DFT results

- W2SeTe3 (P2/m), sheet, 2 layers: r2SCAN+rVV10 hole mass (harmonic mean over directions) 2.122 m_e
- AgSn2Sb (R-3m), (11-20) surface, 8.4 Å film: LDA work function 4.6 eV
- monoclinic V$_8$AlGe$_2$ (C2/m), (110) surface plane, 7.9 Å film: r2SCAN surface energy 2.7 J/m²
- KAuS3 (C2/c): HISS+SOC computed widest gap near the Fermi level 3.161 eV, computed gap between filled and empty levels 3.161 eV
- trigonal VTe$_2$ (P-3m1), Zr incorporated on the vanadium sublattice, 1 in 9: HSE06 (remark: doubtful: it includes the strain energy of another functional's geometry) substitution energy -1.2 eV
- monoclinic MgPd$_7$Sb$_2$As$_2$ (C2/m), P incorporated on the As sublattice, 1 in 8: r2SCAN substitution energy -0.3 eV
- MgZn5S4Se2 (P3m1), neutral Se-on-S antisite (site 1 of 4), 36-atom cell, from the pure elements: MACE-MPA-0 (machine-learned potential) formation energy 0.1 eV
- monoclinic SrPdIn$_4$ (P2$_1$/m), Ag incorporated on the Pd sublattice, 1 in 4: PBEsol density of states within about 0.4 eV of the Fermi level 0.373 states/eV per atom
- cubic Au$_4$In$_7$Bi (P-43m), neutral In-site vacancy (site 3 of 3), 24-atom cell: AM05 density of states within about 0.4 eV of the Fermi level 0.357 states/eV per atom
- monoclinic Cr$_5$S$_8$ (C2/m), neutral Cr-site vacancy (site 3 of 3), 26-atom cell: r2SCAN (remark: not the ground state) largest spin moment on one atom 2.868 μB
- monoclinic ordered Hf$_{0.6}$Ti$_{0.4}$Se$_{1.6}$Te$_{0.4}$ (Cm), isolated sheet, 2 layers: rVV10 (remark: doubtful) work function 5.3 eV
- monoclinic TlNbOF$_4$ (C2), (100) surface plane, 9.3 Å film: HSE06 computed smallest direct gap 5.703 eV
- WRh2Cu (I4/mmm), (100) surface, 9.6 Å film: r2SCAN+SOC density of states within about 0.2 eV of the Fermi level 0.801 states/eV per atom
- orthorhombic Au$_2$Cu (Pnma), (100) surface plane, 8.3 Å film: WC surface energy 1.6 J/m²
- tetragonal CoPtNi$_2$Al$_4$ (P4mm): AM05 density of states within about 0.4 eV of the Fermi level 0.461 states/eV per atom, spin polarisation near the Fermi level 3.97 %, largest spin moment on one atom 0.351 μB
- FeAl5 (Pmma), (001) surface, 13.9 Å film: r2SCAN work function 4.4 eV